HBr-modified α-Al<sub>2</sub>O<sub>3</sub>(1-102) (0.8 molecules/nm² adsorbed on the bare surface), lateral cell area of 1.22 nm² by r2SCAN+rVV10 (remark: from a provisional projection) → initial-state average ICOHP of the back bonds to Al left unbroken, for surface O that gains 1 added H neighbors -5.51 eV, mean ICOHP of the intact O–Al back bonds after modification, for surface O bonded to 1 added H -3.95 eV